{"formula": "a shorted capacitor of polar (Pca21) Hf0.5Zr0.5O2 (001) between W(110) electrodes", "case": "8 cation planes thick, ordered alloy, bcc W strained to fit the film, single domain, polarization counted from cubic fluorite, with Ga in place of all the outermost cations and 1/2 O removed for each outermost cation at its top interface, polarized away from the top interface", "xc": "RPBE on r2SCAN+rVV10 geometries", "remark": "not checked against measurements; an interface reacted", "change in electron barrier height at the top interface relative to the stoichiometric interface [eV]": 1.27}
{"formula": "(111)-oriented polar orthorhombic Hf0.5Zr0.5O2 (space group Pca2_1) between short-circuited (0001)-oriented ruthenium electrodes", "case": "6 cation planes thick, ordered alloy, hcp Ru strained to fit the film, abrupt single-domain model, polarization counted from cubic fluorite, with Mg in place of all the outermost cations and 1 O removed for each outermost cation at its top interface, polarized away from the top interface", "xc": "r2SCAN+rVV10", "remark": "not checked against measurements", "change in electron barrier height at the top interface relative to the stoichiometric interface [eV]": 1.05}
{"formula": "a shorted capacitor of polar (Pca21) Hf0.5Zr0.5O2 (001) between Ti-ended TiN(111) electrodes", "case": "8 cation planes thick, ordered alloy, rock-salt TiN strained to fit the film, abrupt single-domain model, polarization counted from cubic fluorite, with Ta in place of all the outermost cations and 1/2 O added for each outermost cation at its top interface, polarized toward the top interface", "xc": "TASK on r2SCAN+rVV10 geometries", "remark": "not checked against measurements; the reference film became distorted at an interface", "change in electron barrier height at the top interface relative to the stoichiometric interface [eV]": 0.97}
{"formula": "wurtzite Al0.67Sc0.33N(0001) capacitor with short-circuited Pt(111) electrodes", "case": "8 cation planes thick, ordered alloy with zigzag chains of the rarer cation, fcc Pt strained to fit the film, abrupt single-domain model, with 1 N removed and 1 O added for each outermost cation at its top interface, polarized toward the top interface", "xc": "TASK on r2SCAN+rVV10 geometries", "remark": "not checked against measurements; a band edge is near the Fermi level in r2SCAN+rVV10, so carriers may spill into the film", "change in electron barrier height at the top interface relative to the stoichiometric interface [eV]": -2.61}